Simulation summary

CuAl3 (11-20) surface [#166], d_slab = 7.1 Å by PBE → density of states within about 0.2 eV of the Fermi level 0.293 states/eV per atom
stishovite (silica), (100)-oriented surface, d_slab = 12.6 Å by LDA → electron affinity 4.10 eV [measured: SiO2 (phase not stated): electron affinity = 0.9 eV]
RhPtO4 (010) surface [#65], d_slab = 6.4 Å by PBE → work function 6.53 eV
lead sulfite [#11] by SCAN → calculated smallest direct gap 3.705 eV
ilmenite sodium bismuthate [#148] by r²SCAN → energy of formation -1.31 eV per atom
tetrapalladium sulfide (100) surface [#114], d_slab = 7.8 Å by vdW-DF-cx → calculated band gap 0.00 eV
In2GaP3 [#156] by PBEsol → lattice constant a 4.053 Å, lattice constant c 9.962 Å
α-bismuth (11-20) surface, d_slab = 11.5 Å by PBE (remark: doubtful) → density of states within about 0.2 eV of the Fermi level 0.124 states/eV per atom
CsCl-type LiAg (110) surface [#221], d_slab = 13.2 Å by PBEsol → mean distance to the nearest neighbour 2.671 Å, distance between the film's outermost nuclei 11.49 Å, shortest distance between two atoms 2.608 Å
HfSnMoS6, sheet by AM05 → ionization potential 5.66 eV
Ge2SSe [#160], neutral vacant S site (Va_S), supercell size: 28 atoms by LDA → calculated gap between filled and empty levels 0.000 eV
NiCu, (101) thin film, ~8 Å thick ({111} of the parent cubic lattice), outermost Cu replaced by Ru by LDA → density of states within about 0.2 eV of the Fermi level 1.487 states/eV per atom
CsSrBr2Cl [Pm] by PET-MAD-S 1.6 (machine-learned potential) → shear modulus (Hill average) 8.47 GPa, Young's modulus (Hill average) 21.87 GPa, highest zone-centre vibration of the computed cell 242.7 cm⁻¹, Poisson's ratio (Hill average) 0.291, longitudinal speed of sound in a polycrystal 2.902 km/s, transverse speed of sound in a polycrystal 1.577 km/s
Hf3ZrN4 [#166] by PBEsol → density of states within about 0.2 eV of the Fermi level 0.303 states/eV per atom
BaFeF4 [Cmc21], Cu substituting for Fe, 1 in 4 by PBEsol (remark: doubtful: it includes the strain energy of another functional's geometry) → substitution energy -0.08 eV
HInO2 [#31], neutral interstitial F (F_i), 32-atom cell, chemical potentials of the pure elements by r2SCAN+D3(BJ)-ATM → defect formation energy 1.05 eV